Calculations on Y$_{2}$RhSi (Amm2, no. 38) with hybrid DFT (HSE06) yield a density of states within about 0.2 eV of the Fermi level of 0.584 states/eV per atom and a mean Fermi velocity of 3.449 10⁵ m/s.
Calculations on Pd$_{3}$Al (I4/mmm, no. 139) with DFT (PBEsol) yield a lowest optical phonon at the zone centre (negative if imaginary) of 134.5 cm⁻¹.
With DFT (r2SCAN), we obtain for CsK$_{2}$Al$_{3}$Bi$_{3}$H$_{3}$ (R3, no. 146) an electron effective mass of 0.08 m_e.
With optB88-vdW, we obtain for PdAg$_{5}$ (Cmmm, no. 65) (biaxially strained by +0.8% in the (100) plane) a density of states within about 0.2 eV of the Fermi level of 0.261 states/eV per atom.
With AM05, we obtain for Li3Hg2In3Te8 (P-4) a hole mass (harmonic mean over directions) of 0.296 m_e.
Calculations on IrPS (P2$_{1}$3, no. 198) (ε_[001] = +1.2%, uniaxial) with DFT (r2SCAN) yield a theoretical band gap of 2.10 eV.
With r2SCAN+D3(BJ)-ATM, we obtain for Sr$_{2}$HfSnO$_{6}$ (C2/m, no. 12) (with the lattice vectors of Sr$_{2}$TiSnO$_{6}$) (remark: without LO-TO splitting) a highest zone-center phonon of 883 cm-1.
Calculations on InGa2AlN2As2 (Cm) with DFT (LDA) yield a density of states within about 0.2 eV of the Fermi level of 0.097 states/eV per atom.
With hybrid DFT (HSE06), we obtain for TaNbW10 (P-1) a formation energy of -0.06 eV/atom.
With hybrid DFT (HSE06), we obtain for yttrium monocarbide (R$\bar{3}$m, no. 166) a volume of 16.4 Å³/atom.
With LAK, we obtain for B1 scandium monoselenide (biaxially strained by +1% in the (001) plane) a density of states within about 0.2 eV of the Fermi level of 0.649 states/eV per atom, a mean Fermi velocity of 6.281 10⁵ m/s, an energy relative to the unstrained cell of 2.257 meV/atom and a mean in-plane stress, positive in tension of 2.127 GPa.
Calculations on SnSi6C (P3m1) (at 15 GPa) with hybrid DFT (HSE06) yield a theoretical band gap of 0.00 eV.
With DFT (PBEsol), we obtain for ordered Ba$_{0.5}$Sr$_{0.5}$SbO$_{2}$Cl (Amm2, no. 38) a formation energy of -2.16 eV/atom.
With DFT (r2SCAN), we obtain for ZnHg4SSe4 (Imm2) (on the lattice of ZnCd4SSe4) a theoretical band gap of 0.00 eV.
Calculations on ordered K$_{0.5}$Na$_{0.5}$BaBr$_{3}$ (R3, no. 146) (biaxially strained by -0.75% in the (0001) plane) with PET-OMat-S (machine-learned potential) yield an energy relative to the unstrained cell of 0.179 meV/atom and a mean in-plane stress, positive in tension of -0.113 GPa.
With N12, we obtain for Cs$_{2}$AgAuTe$_{2}$ (P$\bar{6}$m2, no. 187) (remark: without LO-TO splitting) a highest zone-center phonon of 134 cm-1.
With HISS, we obtain for V$_{3}$Zn$_{6}$Al$_{2}$Ga (C2/m, no. 12) (at 8 GPa) a density of states within about 0.4 eV of the Fermi level of 0.199 states/eV per atom.
Calculations on ordered In$_{0.8}$Ga$_{0.2}$Sb (Imm2, no. 44) (biaxially strained by -1.2% in the (001) plane) with PET-OMAD-S (machine-learned potential) (remark: without LO-TO splitting) yield a highest zone-center phonon of 202 cm-1.
With PET-MAD-S 1.6 (machine-learned potential), we obtain for Nb6MoRh (Cmmm) a lowest optical phonon at the zone centre (negative if imaginary) of 133.1 cm⁻¹.
With DFT (PBEsol), we obtain for Ta$_{3}$Ti$_{2}$CN$_{4}$ (P$\bar{6}$m2, no. 187) a formation energy of -1.17 eV/atom.
Calculations on Pb$_{3}$Ge$_{5}$ (R3m, no. 160) (with the lattice vectors of Sn$_{3}$Ge$_{5}$) with vdW-DF-C09 yield a density of states within about 0.2 eV of the Fermi level of 0.204 states/eV per atom.
With WC, we obtain for Pb$_{3}$SnO$_{6}$ (R$\bar{3}$, no. 148) (at 1.5 GPa) a theoretical smallest direct gap of 1.549 eV.
With DFT (PBEsol), we obtain for LaZrSbO$_{6}$ (P312, no. 149) an electron effective mass of 0.57 m_e.
Calculations on ullmannite-type IrBiSe with DD-PBE0+SOC yield a theoretical smallest direct gap of 1.036 eV.
Calculations on ordered Zn$_{0.25}$Cd$_{0.75}$Se$_{0.5}$Te$_{0.5}$ (Cmm2, no. 35) with LAK (remark: doubtful: it includes the strain energy of another functional's geometry) yield a formation energy of -0.69 eV/atom.
With r2SCAN+rVV10, we obtain for YGaO$_{2}$S (P4mm, no. 99) a volume of 15.3 Å³/atom.
With rVV10, we obtain for GeAsSe (Pnna) (+3% biaxial strain in the (001) plane) (remark: without LO-TO splitting) a highest zone-center phonon of 282 cm-1.
Calculations on CdSc$_{2}$Ag (P4/mmm, no. 123) with DFT (LDA) yield a density of states within about 0.2 eV of the Fermi level of 1.046 states/eV per atom and a mean Fermi velocity of 2.648 10⁵ m/s.
Calculations on ordered Mg$_{0.2}$Cd$_{0.6}$Zn$_{0.2}$Te (R3m, no. 160) with SOGGA yield a formation energy of -0.40 eV/atom.
Calculations on LaAlSe$_{2}$ (P2$_{1}$/m, no. 11) with DFT (PBEsol) yield a formation energy of -1.35 eV/atom.
Calculations on B20 ruthenium monosilicide (biaxially strained by +0.75% in the (001) plane) with SevenNet-0 (machine-learned potential) yield a volume of 13.0 Å³/atom.
With PET-OMat-S (machine-learned potential), we obtain for PdIrGe (P6$_{3}$mc, no. 186) a lowest optical phonon at the zone centre (negative if imaginary) of 85.44 cm⁻¹.